DFT results

compound	symmetry	case	theory	remark	surface energy [J/m²]
tetragonal WPtNi	I4mm	(100) surface, 6.8 Å thick film	r²SCAN	-	2.77
tetragonal Hf3Si	I-4	(110) surface, 7.6 Å thick film	r²SCAN+D3(BJ)-ATM	-	2.23
tetragonal Zr5Fe4Co	P4/mmm	(110) surface, 4.4 Å thick film	EAM (force field)	-	2.31
Ag7Cu3	P4/mmm	(110) surface, 8.1 Å film	GGA-PBEsol	-	1.25
K2HgCl4	C2/m	(001) surface, 6.9 Å film	LDA	doubtful: it includes the strain energy of another functional's geometry	0.14
trigonal Sn3SeTe2	P-3m1	(11-20) surface, 6.5 Å thick film	GGA-PBEsol	-	0.50
tetragonal ScPd4Au3	I4/mmm	(100) surface, 10.2 Å thick film	SevenNet-0 (machine-learned potential)	-	1.23
SrMg5In2	Immm	(010) surface, 8.7 Å film	HSE	doubtful: it includes the strain energy of another functional's geometry	0.62
orthorhombic Pd5Zn2Si	Pbam	(100) surface, 5.4 Å thick film	HSE	doubtful: it includes the strain energy of another functional's geometry	1.39
ThCr2Si2-type BaRu2As2	I4/mmm	(101) surface, 7.8 Å thick film	PET-OMAD-S (machine-learned potential)	-	1.31
orthorhombic TlTaSe3	Pnma	(010) surface, 7.2 Å thick film	r²SCAN	-	0.18
hexagonal YHfPt4Ga2	P-6m2	(11-20) surface, 8.6 Å thick film	HISS	doubtful: it includes the strain energy of another functional's geometry	1.75
orthorhombic TaVWSi6	Fmm2	(110) surface, 7.9 Å thick film	r²SCAN+SOC	doubtful: it includes the strain energy of another functional's geometry	2.40
cubic TiPtCuAl	F-43m	(110) surface, 10.8 Å thick film	HSE	doubtful: it includes the strain energy of another functional's geometry	1.89
rhombohedral ZrTi2Ni9	R-3m	(0001) surface, 6.2 Å thick film	HSE12s	doubtful: it includes the strain energy of another functional's geometry	2.32
cubic strontium hexafluorogermanate	Fm-3m	(110) surface, 5.9 Å thick film	PET-MAD-S 1.6 (machine-learned potential)	-	0.54